formula & space group & system & functional & result \\
\hline
Mg8LaSb6 (magnesium lanthanum antimonide) & R-3, No. 148 & As dopant on a Sb site, 1 out of 12 & DFT-r2SCAN & length of lattice vector a 8.027 Å; c-axis length 21.81 Å; average nearest-neighbor distance at the 7-coordinate dopant site 2.879 Å; volumetric strain based on volume per atom -1.557 % \\
intermetallic Sr2Pt2InSn3(010) surface & Cm, No. 8 & film thickness 4.4 Å & DFT-HSE06 & workfunction 3.83 eV \\
FeMn2GeN & I4/mcm, No. 140 & Sn dopant on a Ge site, 1 out of 8 & PBEsol+DMFT & largest long-lived d-shell local moment in the paramagnetic state 1.151 μB; max. instantaneous d moment 2.255 μB \\
Sr2Ti2O5 (strontium titanium oxide) & P4/mmm, No. 123 & - & r2SCAN+SOC & mean density of states in a window of roughly ±0.4 eV centred on EF 0.327 states/eV per atom \\